{"formula": "Mg3LaY2Ag3", "sg": "Amm2", "xc": "HSE06 hybrid DFT", "electronic density of states near the Fermi level (within about 0.4 eV) [states/eV per atom]": 0.655}
{"formula": "langasite-type Ca3Al3Si2TaO14", "case": "neutral vacancy on the calcium sublattice (VCa), 46-atom cell, from the pure elements", "xc": "vdW-DF-cx", "remark": "doubtful: it includes the strain energy of another functional's geometry", "ΔE_f [eV]": 11.3}
{"formula": "Sc2Cu2Bi", "sg": "P4/mbm", "case": "(101)-oriented surface, 10.0 Å film", "xc": "HSE06 hybrid DFT", "calculated bandgap energy [eV]": 0.0}
{"formula": "PdGa4Al", "sg": "I4/mcm", "xc": "HISS", "electronic density of states near the Fermi level (within about 0.4 eV) [states/eV per atom]": 0.169}
{"formula": "stannite-type AZTS", "case": "magnesium on the tin site (MgSn), 1 in 4", "xc": "r²SCAN+rVV10", "remark": "doubtful: it includes the strain energy of another functional's geometry", "ΔE_sub [eV]": -0.5}
{"formula": "Si2GeSn", "sg": "Ama2", "case": "(100)-oriented surface, 12.1 Å film, hydrogen-capped", "xc": "DFT-LDA", "ionization energy [eV]": 4.3}
{"formula": "CoNiAgAl3", "sg": "I4/mmm", "xc": "DFT (PBEsol)", "volume per atom [Å³ per atom]": 13}
{"formula": "GaAlBi2", "sg": "R3m", "case": "(11-20)-oriented surface, 6.7 Å film", "xc": "DFT (PBEsol)", "electronic density of states near the Fermi level (within about 0.2 eV) [states/eV per atom]": 0.233}